compound & symmetry & system & functional & remark & result \\
\hline
TaV$_5$Rh$_2$ & P-4m2 & +2% equibiaxial strain in (001) & r²SCAN & - & strain component in the direction normal to (001) -1.130 % \\
LaSc$_6$AlN$_8$ & C2/m & - & DFT-LDA & doubtful: it includes the strain energy of another functional's geometry & formation energy per atom -2.01 eV/atom \\
Ni$_3$Ga & I4/mmm & uniaxial strain ε = +1.5% along [110] & HISS & - & DOS within ~0.2 eV of E$_F$ 0.375 states/eV per atom; mean carrier speed at the Fermi energy 5.755 10⁵ m/s; strain energy per atom 0.766 meV atom⁻¹; longitudinal stress in uniaxial tension (+) or compression (−) 1.172 GPa \\
La$_2$BiSbO$_6$ & R3 & in the Y$_2$BiSbO$_6$ lattice & HSEsol & - & computed energy gap 3.85 eV \\
C$_4$H$_{12}$Br$_4$FeP & F-43m & at 1 GPa & r²SCAN & - & maximum local spin moment 3.825 Bohr magnetons \\
Ca$_2$PH & P4/nmm & - & rSCAN & doubtful: it includes the strain energy of another functional's geometry & formation energy per atom -1.07 eV/atom \\
Pb$_3$SnCd$_2$Te$_6$ & P3m1 & - & HSE & - & computed energy gap 0.34 eV \\
Sc$_2$Fe$_3$CoSi$_4$ & Pma2 & - & GGA-PBE & - & unit-cell edge length a 5.013 Å; b 7.018 Å; lattice parameter c 7.430 Å \\